Calculated properties

Q: What does PW91+SOC give for body-centered cubic strontium?
A: The mean density of states in a window of roughly ±0.2 eV centred on E<sub>F</sub> is 1.120 states/eV per atom and the average Fermi velocity is 2.853 10⁵ m/s.

Task: estimate the rev-vdW-DF2 result for rhombohedral PbGeCS in #160.
Answer: mean density of states in a window of roughly ±0.2 eV centred on E<sub>F</sub> 0.495 states/eV per atom and average Fermi velocity 5.313 10⁵ m/s

Q: What does r2SCAN give for C54 titanium disilicide?
A: The mean density of states in a window of roughly ±0.2 eV centred on E<sub>F</sub> is 0.340 states/eV per atom.

Q: What does PBE give for trigonal Ag-In-Sn compound AgInSn in #156?
A: The mean density of states in a window of roughly ±0.2 eV centred on E<sub>F</sub> is 0.439 states/eV per atom and the average Fermi velocity is 9.841 10⁵ m/s.

Q: What does PBE give for rhombohedral hafnium titanium nitride (Hf<sub>2</sub>TiN<sub>2</sub>) in #160 (remark: doubtful: the average over energy may be far from the value at the Fermi level itself, and can even change the other way)?
A: The mean density of states in a window of roughly ±0.2 eV centred on E<sub>F</sub> is 0.364 states/eV per atom.

Q: What does PBEsol give for cubic Th-Fe compound ThFe<sub>2</sub> in #227 (at a pressure of 9 GPa)?
A: The mean density of states in a window of roughly ±0.2 eV centred on E<sub>F</sub> is 1.409 states/eV per atom, the spin polarization near the Fermi level is -49.06 % and the largest single-site spin moment (m<sub>max</sub>) is 1.406 Bohr magnetons.

Q: What does WC give for tetragonal ZrTiCN in #123?
A: The mean density of states in a window of roughly ±0.2 eV centred on E<sub>F</sub> is 0.295 states/eV per atom and the average Fermi velocity is 6.669 10⁵ m/s.

Task: estimate the PBE result for C15 HfW<sub>2</sub>.
Answer: mean density of states in a window of roughly ±0.2 eV centred on E<sub>F</sub> 0.440 states/eV per atom

Task: estimate the r²SCAN+rVV10 result for trigonal vanadium tin selenide (VSnSe<sub>4</sub>) in #164 ((0001)-plane biaxial strain: +2.25%).
Answer: mean density of states in a window of roughly ±0.2 eV centred on E<sub>F</sub> 0.507 states/eV per atom, spin polarization near the Fermi level 73.37 % and largest single-site spin moment (m<sub>max</sub>) 1.646 Bohr magnetons

Q: What does LDA give for 1T-TiSe2 in P-3m1?
A: The mean density of states in a window of roughly ±0.2 eV centred on E<sub>F</sub> is 0.329 states/eV per atom and the average Fermi velocity is 4.531 10⁵ m/s.

Q: What does PBEsol give for cubic Au-Sn compound AuSn<sub>2</sub> in #225?
A: The mean density of states in a window of roughly ±0.2 eV centred on E<sub>F</sub> is 0.531 states/eV per atom, the average Fermi velocity is 9.654 10⁵ m/s, the direction-averaged ω<sub>p</sub> is 7.771 eV and the direction-averaged resistivity scaling figure of merit (ρ<sub>0λ</sub>) is 8.651 10⁻¹⁶ Ω m².

Q: What does r2SCAN give for orthorhombic platinum nickel germanide (PtNiGe<sub>2</sub>) in #31 (+1% biaxial (001) strain at constant perpendicular cell length)?
A: The mean density of states in a window of roughly ±0.2 eV centred on E<sub>F</sub> is 0.320 states/eV per atom, the elastic strain energy is 2.973 meV atom⁻¹ and the average in-plane normal stress (+ tensile, − compressive) is 3.350 GPa.

Task: estimate the PBE result for W2Ag in Cmmm.
Answer: mean density of states in a window of roughly ±0.2 eV centred on E<sub>F</sub> 0.474 states/eV per atom

Task: estimate the LDA result for trigonal Pd-Pt compound PdPt in #164 (at the lattice parameters of PdNi).
Answer: mean density of states in a window of roughly ±0.2 eV centred on E<sub>F</sub> 1.969 states/eV per atom and average Fermi velocity 2.739 10⁵ m/s

Q: What does PBEsol give for trigonal Al<sub>4</sub>N<sub>3</sub>P in #156?
A: The mean density of states in a window of roughly ±0.2 eV centred on E<sub>F</sub> is 0.062 states/eV per atom.

Task: estimate the LDA result for hexagonal tungsten tin selenide (WSnSe<sub>4</sub>) in #187 (+2.4% biaxial (0001) strain at constant perpendicular cell length).
Answer: mean density of states in a window of roughly ±0.2 eV centred on E<sub>F</sub> 0.300 states/eV per atom and average in-plane normal stress (+ tensile, − compressive) 3.799 GPa

Task: estimate the TPSS result for hexagonal Ba-Pt-Cd compound BaPtCd in #187.
Answer: mean density of states in a window of roughly ±0.2 eV centred on E<sub>F</sub> 0.356 states/eV per atom and average Fermi velocity 5.834 10⁵ m/s

Q: What does PBEsol give for Heusler MnCo2Sb in Fm-3m (remark: doubtful)?
A: The mean density of states in a window of roughly ±0.2 eV centred on E<sub>F</sub> is 0.553 states/eV per atom and the spin polarization near the Fermi level is -18.25 %.

Task: estimate the PBE result for CoCuGeSi in Pm (-0.8% uniaxial strain along [010]).
Answer: mean density of states in a window of roughly ±0.2 eV centred on E<sub>F</sub> 0.353 states/eV per atom, elastic strain energy 0.232 meV atom⁻¹ and σ (uniaxial, tension positive) -0.607 GPa

Q: What does PBEsol give for tetragonal Co-Pt-Ni-Al compound CoPt<sub>2</sub>NiAl<sub>4</sub> in #107 ((001)-plane biaxial strain: +2%)?
A: The mean density of states in a window of roughly ±0.2 eV centred on E<sub>F</sub> is 0.452 states/eV per atom, the spin polarization near the Fermi level is -3.79 %, the largest single-site spin moment (m<sub>max</sub>) is 0.709 Bohr magnetons, the elastic strain energy is 3.190 meV atom⁻¹ and the average in-plane normal stress (+ tensile, − compressive) is 1.618 GPa.

Q: What does PBE give for rock-salt VH in Fm-3m?
A: The mean density of states in a window of roughly ±0.2 eV centred on E<sub>F</sub> is 0.808 states/eV per atom and the average Fermi velocity is 2.943 10⁵ m/s.

Q: What does LDA give for orthorhombic titanium molybdenum vanadium nitride (TiMoVN<sub>3</sub>) in #44 (at a pressure of 3 GPa)?
A: The mean density of states in a window of roughly ±0.2 eV centred on E<sub>F</sub> is 0.623 states/eV per atom.

Task: estimate the LDA result for ZrSi in P63/mmc (-0.8% biaxial strain in the (0001) plane) (remark: doubtful: the k-mesh, or the interpolation on it, may be too coarse).
Answer: mean density of states in a window of roughly ±0.2 eV centred on E<sub>F</sub> 0.374 states/eV per atom and average Fermi velocity 3.941 10⁵ m/s

Q: What does PBEsol give for CrB-type nickel monoboride?
A: The mean density of states in a window of roughly ±0.2 eV centred on E<sub>F</sub> is 0.282 states/eV per atom and the average Fermi velocity is 4.842 10⁵ m/s.